Computed values

r2SCAN on r2SCAN+rVV10 geometries gives a surface Mo atom (bonded to 10 Mo, and to N of the adsorbate; 0.1 Å above the adsorbate-free surface's top heavy atom; one of 5 alike) beside the adsorbed product of the step Ti(NMe2)3* → Ti(NMe2)2* + NMe2* (earlier: Ti(NMe2)4 dissociates at its bond to NMe2) on bare (110)-oriented molybdenum surface (areal coverage of 0.89 per square nanometer) (remark: the product may have lower forms) a ground-state partial charge on Mo from Bader analysis of 0.23 e, a Bader charge on core-ionised Mo, counting the hole's positive charge of -0.21 e and a CLS_max − CLS_min for Mo 3d5/2 over like atoms (initial state) of 0.08 eV.